Crystal & Space group & Case & Functional & Remark & Result \\
\hline
Ba3MgRu2O9 & P63/mmc & (10-10) surface, ending in Ba2O2 (out of Ba2Ru2O2) over 2 O, 2 Ru (out of Ba2Ru2O2) and 4 O & r²SCAN & - & local magnetic moment of the topmost Ru atoms 1.33 μ_B \\
triclinic C$_{10}$H$_{8}$N$_{14}$Zn & #2 & (0 0 1) surface plane, H termination above N, from the bulk band edges & HSE06 & - & EA 2.3 eV \\
hexagonal Sc$_{5}$Te$_{3}$ & #193 & (0001) surface plane, Sc$_{3}$Te$_{3}$ termination above 2 Sc and, on the other side, 2 Sc termination above Sc$_{3}$Te$_{3}$ & r²SCAN & - & γ$_{avg}$ 0.73 J m-2; directionally averaged mean tensile surface stress f 1.3 N/m \\
orthorhombic CuGaSeS & #24 & Si on the Ga site, growth conditions most conducive to defect formation & r2SCAN with HSE06 band edges & - & defect formation energy E^f for a mid-gap Fermi level 0.67 eV \\
hexagonal BaVSe$_{3}$ & - & (10$\bar{1}$0) surface plane, BaSe termination above 2 Se & r²SCAN & - & directionally averaged tensile surface stress 0.8 N/m \\
chalcopyrite Ga$_{2}$AsP & - & (0 0 1) surface plane, half a plane of Ga termination above AsP & r²SCAN & - & energy separation of unfilled surface states below the conduction-band bottom 0.51 eV; directionally averaged tensile surface stress 0.0 N/m \\
hexagonal Ce$_{2}$CoSi$_{3}$ & #191 & (10$\bar{1}$0) surface plane, half a plane of Ce termination above 2 Si & r²SCAN & - & work function 2.6 eV \\
YAuS2 & R-3m & interstitial Y & r2SCAN+rVV10 with HSE06 band edges & further charges may be stable & transition level ε(3+/1+) measured from the VBM 0.85 eV; transition level ε(3+/1+) measured down from the CBM 1.91 eV \\